the reaction SiF(CH3)3* → Si(CH3)3* + F* on W(110) was studied in RPBE//rev-vdW-DF2 (remark: the reactant is unbound in this method, so this means little), where its E$_{TS}$ − E$_{IS}$, with the adsorbed reactant as initial state equals 1.08 eV.

the reaction MoO2Cl* → MoOCl* + O* on Mo(110) precovered with 8.0 O per nm² (1.12 nm² cell) was studied in RPBE//rev-vdW-DF2 (remark: the layer rearranges into a higher form than its reference, and a lower one may exist; the barrier may be too high, as the path starts above the reactants' lowest state; the saddle has no imaginary mode on a rigid slab), where its E$_{TS}$ − E$_{IS}$, with the adsorbed reactant as initial state equals 0.86 eV.

the reaction Ru(C6H6)(chd)* → Ru(cyclo[CH2CHCHCHCHCH])(C6H6)* + H* on Al-terminated RuAl(100) (chd: 1,3-cyclohexadiene) was studied in rev-vdW-DF2 (remark: this method missed its lab check; the barrier may be too low, as DFT didn't follow the whole path), where its E$_{TS}$ − E$_{IS}$, with the adsorbed reactant as initial state equals 0.76 eV and its energy of the activated complex relative to the reactant in the gas phase equals 0.12 eV.

the reaction AlH3(N(CH3)3)* → AlH3* + N(CH3)3* on Al-terminated θ-CuAl2(001) precovered with 15.7 Al per nm² (1.46 nm² cell) was studied in optB88-vdW//rev-vdW-DF2 (remark: the same calculation in rev-vdW-DF2 missed its lab check on clean surfaces' barriers; the barrier may be too high, as the path starts above the reactants' lowest state; only an estimate, as no saddle converged), where its E$_{TS}$ − E$_{IS}$, with the adsorbed reactant as initial state equals 0.87 eV, its energy of the activated complex relative to the reactant in the gas phase equals -0.25 eV and its coverage-induced shift of the transition-state energy from its clean-surface value, both relative to the gas phase equals 0.67 eV.

Within rev-vdW-DF2, the transfer of one oxygen atom from adsorbed PtO(acac) to the Pt(111) surface to leave adsorbed Pt(acac) (acac: acetylacetonate) (remark: this method missed its lab check) is found to have an E$_{TS}$ − E$_{IS}$, with the adsorbed reactant as initial state of 0.65 eV.

the reaction SiOC(CH3)(CHC(CH3)(O))* → acac* + Si* on Co/Si-terminated CoSi(100) (acac: acetylacetonate) was studied in r²SCAN+rVV10//rev-vdW-DF2 (remark: the same calculation in rev-vdW-DF2 missed its lab check; the slab's lower magnetic state isn't used), where its E$_{TS}$ − E$_{IS}$, with the adsorbed reactant as initial state equals 0.97 eV.

N$_2$* → 2 N* on Cu(111) was studied in r²SCAN+rVV10//rev-vdW-DF2 (remark: the same calculation in rev-vdW-DF2 missed its lab check), where its E$_{TS}$ − E$_{IS}$, with the adsorbed reactant as initial state equals 3.63 eV and its energy of the activated complex relative to the reactant in the gas phase equals 3.53 eV.

the reaction PH2* → PH* + H* on Ni/Si-terminated NiSi(111) was studied in optB88-vdW//rev-vdW-DF2 (remark: the same calculation in rev-vdW-DF2 missed its lab check; the surface itself rearranges), where its E$_{TS}$ − E$_{IS}$, with the adsorbed reactant as initial state equals 0.35 eV.

Within r²SCAN+rVV10//rev-vdW-DF2, the reaction RuO(dmpd)* → RuO* + dmpd* on Ru(0001) (dmpd: 2,4-dimethylpentadienyl) (remark: the same calculation in rev-vdW-DF2 missed its lab check; the barrier may be far too high, as the path may not begin at the reactant's lowest pose; an earlier saddle may be higher) is found to have an E$_{TS}$ − E$_{IS}$, with the adsorbed reactant as initial state of 1.10 eV.

the surface reaction Ti(HF)NF$_3$_ads → TiNF$_3$_ads + HF_ads at the N/Ti-terminated (100) surface of TiN was studied in r²SCAN+rVV10//rev-vdW-DF2 (remark: the same calculation in rev-vdW-DF2 missed its lab check; freeing the products takes more than this barrier; a reactant or product has no intact minimum), where its E$_{TS}$ − E$_{IS}$, with the adsorbed reactant as initial state equals 0.45 eV.

Within optB88-vdW//rev-vdW-DF2, the reaction cyclo[CCHCHCHCH]* → cyclo[CCCHCHCH]* + H* on Si-terminated ZrSi2(021) (axes c < a < b) (remark: the same calculation in rev-vdW-DF2 missed its lab check) is found to have an E$_{TS}$ − E$_{IS}$, with the adsorbed reactant as initial state of 0.92 eV.

the reaction N2* → 2 N* on Rh(211) was studied in optB88-vdW//rev-vdW-DF2 (remark: the same calculation in rev-vdW-DF2 missed its lab check), where its E$_{TS}$ − E$_{IS}$, with the adsorbed reactant as initial state equals 1.29 eV and its energy of the activated complex relative to the reactant in the gas phase equals 0.47 eV.

Within RPBE//rev-vdW-DF2, the reaction cyclo[CH2CH2CH2CHCHCH]* → chd* + H* on Mo/N-terminated β-Mo2N(001) (chd: 1,3-cyclohexadiene) is found to have an E$_{TS}$ − E$_{IS}$, with the adsorbed reactant as initial state of 0.42 eV.

Within optB88-vdW//rev-vdW-DF2, the reaction (EtCp)* → cyclo[C(CHCH3)CHCHCHCH]* + H* on Ni-terminated δ-Ni2Si(100) (axes b < a < c) (remark: the same calculation in rev-vdW-DF2 missed its lab check) is found to have an E$_{TS}$ − E$_{IS}$, with the adsorbed reactant as initial state of 0.67 eV.

the reaction cyclo[CH(SiCl3)CHCHCHCH]* → cyclo[CH(SiCl2)CHCHCHCH]* + Cl* on Co/Si-terminated CoSi2(110) was studied in optB88-vdW//rev-vdW-DF2 (remark: the same calculation in rev-vdW-DF2 missed its lab check), where its E$_{TS}$ − E$_{IS}$, with the adsorbed reactant as initial state equals 0.86 eV and its energy of the activated complex relative to the reactant in the gas phase equals -0.70 eV.

Within r²SCAN+rVV10//rev-vdW-DF2, the reaction Al(N(CH3)2)(Cp)* → Al(Cp)* + N(CH3)2* on Al/Ni-terminated NiAl(110) (remark: the same calculation in rev-vdW-DF2 missed its lab check) is found to have an E$_{TS}$ − E$_{IS}$, with the adsorbed reactant as initial state of 0.74 eV.

Within RPBE//rev-vdW-DF2, the reaction HN(CH3)2* → N(CH3)2* + H* on Si-terminated PtSi(011) (axes b < a < c) is found to have an E$_{TS}$ − E$_{IS}$, with the adsorbed reactant as initial state of 0.91 eV and an energy of the activated complex relative to the reactant in the gas phase of 0.03 eV.

Within rev-vdW-DF2, the elementary step *SiH$_2$Br$_2$ → *SiHBr$_2$ + *H on the Si/Ti-terminated (131) facet of TiSi$_2$ (C54 structure, a < b < c) (remark: this method missed its lab check; an adsorbate has partly split; the barrier may be too low, as DFT didn't follow the whole path; it probably has a faster way to split) is found to have an E$_{TS}$ − E$_{IS}$, with the adsorbed reactant as initial state of 0.35 eV.

the surface reaction IrH(PF$_3$)$_2$_ads → IrH(PF$_3$)_ads + PF$_3$_ads at the Al/Ir-terminated (110) surface of IrAl was studied in RPBE//rev-vdW-DF2 (remark: only an estimate, as no saddle converged), where its E$_{TS}$ − E$_{IS}$, with the adsorbed reactant as initial state equals 1.28 eV.

the elementary step Zn(C$_2$H$_5$)$_2$* + * → Zn(C$_2$H$_5$)* + C$_2$H$_5$* on Ir(111) was studied in r²SCAN+rVV10//rev-vdW-DF2 (remark: the same calculation in rev-vdW-DF2 missed its lab check; it probably has a faster way to split; further bonds break past the saddle), where its E$_{TS}$ − E$_{IS}$, with the adsorbed reactant as initial state equals 0.11 eV and its energy of the activated complex relative to the reactant in the gas phase equals -2.41 eV.

H atom transfer from adsorbed CH$_3$CC to the Si-terminated TaSi$_2$(10$\bar{1}$2) surface, leaving CH$_2$CC* was studied in RPBE//rev-vdW-DF2, where its E$_{TS}$ − E$_{IS}$, with the adsorbed reactant as initial state equals 1.53 eV.

the splitting of adsorbed SiH$_2$I$_2$ into adsorbed SiHI$_2$ and one hydrogen adatom on the silicon-terminated (10$\bar{1}$1) plane of hexagonal MoSi$_2$ was studied in r²SCAN+rVV10//rev-vdW-DF2 (remark: the same calculation in rev-vdW-DF2 missed its lab check; the saddle is mainly another motion than the bond's breaking; further bonds break past the saddle), where its E$_{TS}$ − E$_{IS}$, with the adsorbed reactant as initial state equals 0.21 eV and its energy of the activated complex relative to the reactant in the gas phase equals -0.42 eV.

Within RPBE//rev-vdW-DF2, the surface reaction CH$_3$CH$_2$CH$_2$(a) → CH$_3$CH$_2$CH(a) + H(a) on the Si termination of HfSi(210) (unit cell axes b < c < a) is found to have an E$_{TS}$ − E$_{IS}$, with the adsorbed reactant as initial state of 0.91 eV.

Within RPBE//rev-vdW-DF2, AlH(CH$_3$)$_2$Cl(ads) → AlH(CH$_3$)Cl(ads) + CH$_3$(ads) on γ-TiAl(110) with Al termination (remark: a bond is so stretched that an adsorbate may be little more than its pieces; a lower path, on which other bonds change too, may exist; further bonds break past the saddle) is found to have an E$_{TS}$ − E$_{IS}$, with the adsorbed reactant as initial state of 0.30 eV.

dissociation of adsorbed CH$_3$O into HCHO* and H* on Si-terminated t-WSi$_2$(112) (tetragonal) was studied in rev-vdW-DF2 (remark: this method missed its lab check), where its E$_{TS}$ − E$_{IS}$, with the adsorbed reactant as initial state equals 1.74 eV.

Within optB88-vdW//rev-vdW-DF2, I atom transfer from adsorbed Al(CH$_3$)$_2$ClI to the Al-terminated Al$_3$Ti(110) surface, leaving Al(CH$_3$)$_2$Cl* (remark: the same calculation in rev-vdW-DF2 missed its lab check) is found to have an E$_{TS}$ − E$_{IS}$, with the adsorbed reactant as initial state of 0.51 eV.

the reaction CHCHCHCCH* → CHCHCH* + CHC* on Si-terminated IrSi(011) (axes b < a < c) was studied in RPBE//rev-vdW-DF2, where its E$_{TS}$ − E$_{IS}$, with the adsorbed reactant as initial state equals 1.31 eV.

the reaction Ni(dmap)2* → Ni(dmap)* + dmap* on Ni(111) (dmap: 1-dimethylamino-2-propoxide) was studied in optB88-vdW//rev-vdW-DF2 (remark: the same calculation in rev-vdW-DF2 missed its lab check; DFT didn't follow the whole path), where its E$_{TS}$ − E$_{IS}$, with the adsorbed reactant as initial state equals 0.82 eV and its energy of the activated complex relative to the reactant in the gas phase equals -1.71 eV.

SiH$_3$SiH$_2$SiH$_2$* dissociation to SiH$_2$SiH$_2$* + SiH$_3$* on Mo$_3$Si(110)-Si was studied in r²SCAN+rVV10//rev-vdW-DF2 (remark: the same calculation in rev-vdW-DF2 missed its lab check; an adsorbate has partly split), where its E$_{TS}$ − E$_{IS}$, with the adsorbed reactant as initial state equals 0.20 eV.

the reaction Rh(Me-amd)(CO)2* → Rh(Me-amd)(CO)* + CO* on Si-terminated MnP-type RhSi(011) (axes b < a < c) (Me-amd: N,N'-dimethylacetamidinate) was studied in optB88-vdW//rev-vdW-DF2 (remark: the same calculation in rev-vdW-DF2 missed its lab check; the saddle has no imaginary mode on a rigid slab), where its E$_{TS}$ − E$_{IS}$, with the adsorbed reactant as initial state equals 0.71 eV and its energy of the activated complex relative to the reactant in the gas phase equals -2.90 eV.

Within rev-vdW-DF2, the reaction NO* → N* + O* on Al/Rh-terminated RhAl(110) (remark: this method missed its lab check) is found to have an E$_{TS}$ − E$_{IS}$, with the adsorbed reactant as initial state of 0.46 eV.

Within RPBE//rev-vdW-DF2, HCOO* dissociation to CO$_2$* + H* at the (0001) surface of cobalt is found to have an E$_{TS}$ − E$_{IS}$, with the adsorbed reactant as initial state of 1.07 eV.